First-principles data

When Mn3Co4Ga (space group I4/mmm) is calculated with r²SCAN, the density is 8.54 g/cm³, the energy above competing phases is 46 meV/atom, the cohesive energy is 4.09 eV/atom and the states at Fermi level is 0.62 per eV per atom.

When ZrCuSiAs-type LaZnAsO (space group P4/nmm) is calculated with strained cells' levels (r²SCAN, without spin-orbit coupling), the holes' deformation potential is 3.7 eV.

We ran r²SCAN with spin-orbit coupling, by independent particles and with the shift to HSE06's gap on monoclinic AuBiO<sub>2</sub> (space group No. 11) (gap: HSE06, wavelength: 633, thickness: 500) and found that its spread of the onset of absorption between polarisations with spin-orbit coupling is 0.36 eV, its absorption coefficient at 633 nm with spin-orbit coupling is 0 per μm, its limiting solar efficiency of a film 500 nm thick with spin-orbit coupling is 11.6 % and its electronic permittivity by independent particles with spin-orbit coupling is 6.96.

We ran r²SCAN on the cubic W<sub>7</sub>Ta(110) surface (space group No. 229) and found that its surface energy is 3.47 J/m2.

We ran r²SCAN+U on MgFeGe2O6 (space group C2/c) and found that its density is 4.79 g/cm³ and its energy above competing phases is 9 meV/atom.

We ran r²SCAN on rhombohedral Zr<sub>2</sub>PS (space group No. 160) and found that its magnetic moment is 0.00 μB/atom.

We ran HSE06 on triclinic V<sub>2</sub>CuO<sub>6</sub> (space group No. 2) and found that its free path beyond which half of the heat is carried at 300 K by the Boltzmann equation in HSE06 is 4.0 nm and its share of the heat-carrying phonons' scattering that is by four-phonon collisions at 300 K by the Boltzmann equation in HSE06 is 23.6 %.

We ran PBEsol on orthorhombic Ti<sub>3</sub>GeC (space group No. 63) and found that its resistivity at 300 K of a square wire 8 nm wide is 21.7 μΩ cm.

When orthorhombic Ag<sub>2</sub>SbSe<sub>3</sub> (space group No. 62) is calculated with r²SCAN+rVV10, the magnetic moment is 0.00 μB/atom.

We ran Ziman's formula (on r²SCAN's electron-phonon coupling, with PBEsol's spin-orbit correction) on hexagonal GaRhTa (space group No. 189) and found that its rise of the phonon-limited resistivity with temperature at 300 K is 0.358 % per K.

When TlMgAsO4·6H2O (space group Pmn21) is calculated with an optimally tuned hybrid (PBE-based), the tuned share of exact exchange at short range is 29.1 % and the spread of the Wannier function that it's tuned on is 2.69 Å².

When cubic Fe<sub>4</sub>NbHf (space group No. 216) is calculated with r²SCAN, with independent particles, the film's extinction coefficient k at 248 nm is 2.62 and the film's refractive index n at 248 nm is 1.80.

We ran r²SCAN on A-type Nd<sub>2</sub>O<sub>3</sub> and found that its lattice thermal conductivity along a at 300 K by the Boltzmann equation in r2SCAN is 5.47 W/(m K), its lattice thermal conductivity along b at 300 K by the Boltzmann equation in r2SCAN is 5.47 W/(m K), its lattice thermal conductivity along c at 300 K by the Boltzmann equation in r2SCAN is 5.21 W/(m K), its free path beyond which half of the heat is carried at 300 K by the Boltzmann equation in r2SCAN is 15.2 nm, its mean lattice thermal conductivity with one isotope of each element at 300 K by the Boltzmann equation in r2SCAN is 5.42 W/(m K) and its share of the heat-carrying phonons' scattering that is by four-phonon collisions in r2SCAN at 300 K is 13.2 %.

We ran r²SCAN on tetragonal Ba<sub>5</sub>TlI<sub>4</sub> (space group No. 87) and found that its plasma energy in r2SCAN is 1.80 eV, its resistivity at 300 K of a square wire 8 nm wide in r2SCAN is 119.8 μΩ cm, its phonon-limited resistivity at 77 K by Ziman's formula in r2SCAN is 20.99 μΩ cm, its Drude lifetime of the electrons at 300 K in r2SCAN is 16.6 fs, its rise of the phonon-limited resistivity with temperature at 300 K in r2SCAN is 0.339 % per K and its ratio of the highest to the lowest resistivity by direction in r2SCAN is 1.45.

When the low-temperature Sn<sub>2</sub>Ni<sub>3</sub>(011) surface (spin polarization neglected) is calculated with r²SCAN, the work function is 4.58 eV.

When orthorhombic Nb<sub>2</sub>Bi<sub>2</sub>SrO<sub>9</sub> is calculated with DD-r²SCANH with spin-orbit coupling, the theoretical band gap is 4.12 eV. When Nb2Bi2SrO9 (Cmc21) is measured, the band gap is 3.43 eV (orthorhombic).